DFT results

monoclinic (P21/c) HfO2 with Sm on 18.8% of the cation sites and compensating vacancies on 4.69% of the O sites, stress-free, one quasi-random Hf26Sm6O61 cell by DFT-PBEsol (remark: not checked against measurements) → shortest edge of the pseudocubic cell 5.196 Å, middle edge of the pseudocubic cell 5.215 Å, longest edge of the pseudocubic cell 5.331 Å
gas-phase reaction SiEt2 → SiEt + Et by a collision-limit estimate on ωB97M-V//PBE0-D3(BJ) (remark: not checked against measurements) → log10 of an upper bound on the high-pressure rate constant in s⁻¹ (200 °C) -13.3, log10 of an upper bound on the high-pressure rate constant in s⁻¹ (300 °C) -7.6, log10 of an upper bound on the high-pressure rate constant in s⁻¹ (400 °C) -3.5
(101)-oriented α-cristobalite SiO₂ capped with 4.9 OCH₃ per nm² of surface, reaction SiMe3(NMe2) → SiMe3* + NMe2* (opening one of the surface's Si-O bonds; SiMe3(NMe2) = (dimethylamino)trimethylsilane), surface cell area 1.63 nm² by rev-vdW-DF2//r2SCAN+rVV10 (remark: r2SCAN+rVV10 missed its lab check on barriers; a lower path may exist) → transition-state energy (relative to the separated reactants) 2.87 eV
free-standing (101) slab of tetragonal (P42/nmc) HfO₂ with 6 cation layers, indexed using lattice constants 3.6 × 3.6 × 5.2 Å, uncoated, 1 V_O and 2 Hf-site Nd per lateral cell of 45 Å², dopants confined to the outermost cation plane by one-shot HSE06 on r2SCAN+rVV10 orbitals and geometries (remark: the same calculation in r2SCAN+rVV10 missed its lab check; the doped film is only metastable; includes the doped film's leaving its phase with the dopants in the middle) → segregation energy from the film's middle (negative if favorable) -0.306 eV per Nd
amorphous Ga-Zn oxide (Ga:Zn = 1:5), H atom (neighbours Zn at 1.82 Å (which has 4 O), Zn at 1.84 Å (4 O); nearest O at 2.49 and 2.49 Å) with the most spin in its sphere at interstitial H (charge 0; as H on metal; nearest metals Zn at 1.8 Å, Zn at 1.8 Å, Zn at 2.7 Å, Zn at 2.9 Å and Zn at 2.9 Å) by DFT-r2SCAN (remark: a learned potential made the glass; this form is never the stable one in HSE06) → isotropic ¹H hyperfine coupling 671 MHz, principal ¹H hyperfine value (smallest in size) 670 MHz, principal ¹H hyperfine value (middle in size) 670 MHz, principal ¹H hyperfine value (largest in size) 672 MHz
diamond-cubic Ge, Nb_Ge by DFT-r2SCAN → distance from the Nb atom to its nearest neighbour, Ge (charge +1) 2.63 Å, displacement of the Nb atom from the lattice site (charge +1) 2.22 Å, distance from the Nb atom to its nearest neighbour, Ge (charge 0) 2.62 Å, displacement of the Nb atom from the lattice site (charge 0) 2.24 Å, distance from the Nb atom to its nearest neighbour, Ge (charge -1) 2.61 Å, displacement of the Nb atom from the lattice site (charge -1) 2.30 Å
Ta at the Σ3 (112)[1-10] CTB in BCC Mo, dopant on Mo site, 1.37 dopant atoms/nm² by PBEsol + Landauer transport (remark: the same calculation in r2SCAN missed its lab check on pure metals' clean boundaries; the solute hardly binds there; the solute's site lies off the boundary plane; may not be converged) → specific resistance added to the clean boundary's 0.029 fΩ m², specific resistance 0.677 fΩ m², mean electron reflection probability 45.7 %, Landauer conductance per area 0.6743 ×10¹⁵ S/m²
HfO₂ (space group Pca2₁), Ta_Hf, total magnetization (μB): 1 for q = -2, 0 for q = -3, metastable minimum for q = -3 by DFT-r2SCAN (remark: one charge is never the lowest (negative U); such values missed their lab check) → emission width at 0 K (hole capture at charge -3) 0.38 eV
the gas-phase reaction Mo(CH2CHCH2)Cp(CO)2 → Mo(CH2CHCH2)Cp(CO) + CO by r2SCAN-D4//PBE0-D3(BJ) (remark: the same calculation in ωB97M-V missed its lab check; a ground state's spin is unsure) → reaction enthalpy at 298 K 228.7 kJ/mol
InGaZnO₄ (space group P2/m), Rh_Ga, cation-ordered phase, lowest-total-energy configuration at each defect charge by DFT-r2SCAN (remark: the supercell may bias an open shell's anisotropy; not checked against measurements) → lowest principal value of the elastic dipole (positive if it expands the crystal) (charge +1, Fermi level at the valence band top) 3.1 eV, middle principal value of the elastic dipole (positive if it expands the crystal) (charge +1, Fermi level at the valence band top) 7.0 eV, highest principal value of the elastic dipole (positive if it expands the crystal) (charge +1, Fermi level at the valence band top) 7.6 eV
gas-phase reaction ZrCl3(NHEt) → ZrHCl3 + HN=CHMe by transition-state theory on r2SCAN-D4//PBE0-D3(BJ) (remark: not checked against measurements; the saddle lies below the separated products) → log10 of the high-pressure rate constant in s⁻¹ (200 °C) -6.9, log10 of the high-pressure rate constant in s⁻¹ (300 °C) -2.5, log10 of the high-pressure rate constant in s⁻¹ (400 °C) 0.3
amorphous In-Ga-Zn oxide (In:Ga:Zn = 2:1:1), In atom (bonded to 6 O at 2.14 to 2.28 Å), defect-free, quenched sample 5 by LAK on r2SCAN geometries (remark: such values missed their lab check, which had only other elements; a learned potential made the glass) → quadrupole coupling C_Q of ¹¹⁵In 140 MHz
gas-phase dissociative ionization e⁻ + GeEt2 → GeEt + C2H5⁺ + 2 e⁻ by ωB97M-V//ωB97X-D3(BJ) (remark: not checked against measurements) → thermochemical threshold energy at 0 K 10.53 eV
amorphous In-Ga-O with In:Ga = 1:2, Ga atom (neighbours O at 1.85, 1.87 and 1.90 Å; nearest metal Ga at 2.90 Å; 1.52 Å from the defect) with the most spin in its sphere at an O vacancy (charge +1; the missing O was bonded to 1 In and 2 Ga; nearest metals Ga at 1.5 Å, Ga at 1.9 Å, In at 2.4 Å, Ga at 3.5 Å and Ga at 3.5 Å) by LAK on r2SCAN geometries (remark: a learned potential made the glass; this form is never the stable one in HSE06) → net s spin on the atom (in its PAW sphere) 0.071 electrons, net p spin on the atom (in its PAW sphere) 0.081 electrons, net d spin on the atom (in its PAW sphere) 0.010 electrons
gaseous WF6, name: tungsten hexafluoride by ωB97M-V without VV10//ωB97X-D3(BJ) → dipole moment 0.00 D
gas-phase ion-pair formation e⁻ + AlMe(SiH3) → AlMe⁺ + SiH3⁻ + e⁻ by ωB97M-V//ωB97X-D3(BJ) (remark: not checked against measurements) → thermochemical threshold energy at 0 K 7.61 eV
gas-phase reaction SnCl3(OiPr) → SnHCl3 + Me2CO by ωB97M(2)//PBE0-D3(BJ) (remark: not checked against measurements) → reaction enthalpy at 298 K 74.7 kJ/mol
Ta-doped polar orthorhombic (Pca2_1) ZrO₂ with Ta on 12.5% of the cation sites and compensating vacancies on 3.12% of the cation sites, stress-free, single Zr₂₇Ta₄O₆₄ special quasirandom structure, collective polarization reversal through the Pbcm intermediate with oxygen crossing the cation planes by r2SCAN+rVV10 (remark: this method missed its lab check; real films switch at far lower fields) → intrinsic coercive field from the path's steepest slope (forward) 14.9 MV/cm, intrinsic coercive field from the path's steepest slope (backward) 15.7 MV/cm
a free-standing (100) film of 8 cation layers cut from anatase (I41/amd) TiO2, 2×1 cell, with 10 H2O taken up on each face per 72 Å² cell by LDA on r2SCAN+rVV10 geometries (remark: the same calculation in r2SCAN+rVV10 missed its lab check) → surface energy (mean of both faces, relative to the crystal and free H2O at 0 K) -1.61 J/m2, energy change from the bare film (per H2O taken up, negative if favorable) -1.131 eV
the gas-phase ion-pair formation e⁻ + GeHI → GeI⁺ + H⁻ + e⁻ by B2GP-PLYP-D3(BJ)//ωB97X-D3(BJ) (remark: not checked against measurements) → thermochemical threshold energy at 0 K 9.29 eV
gaseous Ru(C2H4)⁻, doublet, anion of: (ethylene)ruthenium by ωB97X-D3(BJ) → Hirshfeld charge on the Ru atom -0.49 e, Hirshfeld charge on the ethylene ligand -0.51 e, Hirshfeld spin population on the Ru atom 1.05, Hirshfeld spin population on the ethylene ligand -0.05
GaAs (space group F-43m), antiphase boundary on (110), after sliding sideways from the ideal structure, under 3% compressive strain along the plane's normal, counting the work against that constant stress, repeated every 29 Å by HSE06 on r2SCAN geometries (remark: not checked against measurements) → computed band gap narrowing 0.282 eV, valence band edge relative to the perfect crystal's 0.256 eV, conduction band edge relative to the perfect crystal's -0.026 eV, computed band gap without the fault 1.411 eV
gas-phase reaction LaCp2F → LaCp2 + F by ωB97M-V//PBE0-D3(BJ) (remark: not checked against measurements) → bond dissociation enthalpy at 298 K 660.6 kJ/mol, Gibbs energy of reaction at 298 K and 1 bar 630 kJ/mol, Gibbs energy of reaction at 500 K and 1 bar 608 kJ/mol, Gibbs energy of reaction at 700 K and 1 bar 585 kJ/mol
gaseous HfMe(NMe2)2, name: bis(dimethylamido)(methyl)hafnium by ωB97M-V//ωB97X-D3(BJ) → Hf 5d share of the extra electron's orbital in the relaxed anion 48 %, Hf 6s share of the extra electron's orbital in the relaxed anion 34 %, share of the extra electron's orbital in the relaxed anion that lies outside the free atoms' occupied shells 10 %, root-mean-square radius of the extra electron's orbital in the relaxed anion 2.5 Å
amorphous In-Ga-Zn-O (In:Ga:Zn = 2:3:1), In atom (neighbours O at 2.09, 2.13, 2.15, 2.24, 2.26 and 2.31 Å; nearest metal In at 3.25 Å; 3.88 Å from the defect) at an O vacancy (charge +1; the missing O was bonded to 1 In, 1 Ga and 1 Zn; nearest metals Ga at 1.7 Å, Zn at 2.0 Å, In at 2.1 Å, In at 3.2 Å and Zn at 3.5 Å) by HSE06 on r2SCAN geometries (remark: not checked against measurements; a learned potential made the glass; this method's Ga and In couplings were 30 to 70% too small in two measured radicals; the isotropic part lacks core polarization; this form is never the stable one in HSE06) → isotropic ¹¹⁵In hyperfine coupling 49.6 MHz, principal ¹¹⁵In hyperfine value (smallest in size) 47.5 MHz, principal ¹¹⁵In hyperfine value (middle in size) 47.7 MHz, principal ¹¹⁵In hyperfine value (largest in size) 53.4 MHz
isolated neutral Sr–Bi atom pair, head-on impact, CM-frame energies, lowest electronic state obtained by scalar-relativistic CCSD(T) (remark: not checked against measurements) → distance of closest approach (at 300 eV) 0.999 Å, distance of closest approach (at 1000 eV) 0.739 Å, distance of closest approach (at 3000 eV) 0.534 Å
[Ba(C₃H₂O₄)(H₂O)₆]⁰(aq), distorted dodecahedral, singlet, ligand bound by 2 carboxyl O; ligand, in any protonation state: malonate by ωB97M-V/SMD//B3LYP-D4 with no outer waters → intrinsic atomic orbital charge on Ba 1.83 e, intrinsic atomic orbital charge on the malonate ligand -1.80 e, mean intrinsic atomic orbital charge per water ligand -0.01 e, intrinsic atomic orbital charge on the most positive H 0.424 e
Ga substituting for S in free-standing monolayer GaS by dielectric-dependent range-separated hybrid r2SCAN (remark: the defect holds the carrier little better than the perfect sheet does; the same atoms are lower as another defect; such values missed their lab check) → transition level above valence band (+2/+1) 0.21 eV, transition level below conduction band (+2/+1) 4.09 eV, transition level relative to the vacuum level (+2/+1) -7.13 eV
gaseous LaBr2(NH2)⁺, doublet, cation of: amidodibromolanthanum by ωB97X-D3(BJ) → highest Hirshfeld spin population on one Br atom 0.18, Hirshfeld spin population on the amido ligand 0.82
gaseous MnCl(CO), name: carbonylchloromanganese by r2SCAN-D4//ωB97X-D3(BJ) (remark: not checked against measurements; the ion may have a lower form) → adiabatic electron affinity 1.46 eV, anion vertical detachment energy 1.70 eV
gaseous [MgEt2]2 by PBE0-D3(BJ) → dipole moment 0.58 D, HOMO energy -6.05 eV, computed HOMO-LUMO gap 5.22 eV, zero-point energy 670.2 kJ/mol, standard entropy at 298 K 572 J/(mol K), harmonic wavenumber of the strongest infrared band 556 cm-1
gaseous RuO2I2⁻, doublet, anion of: diiododioxoruthenium by B2GP-PLYP-D3(BJ)//ωB97X-D3(BJ) → electronic energy of the quartet relative to the doublet 0.29 eV